DFT results

Formula & Space group & System & Functional & Interaction energy of the pair (negative for attraction) [eV] \\
\hline
SnTi$_{17}$ & #47 & middle impurity pair & SevenNet-l3i5 (machine-learned potential) & -0.006 \\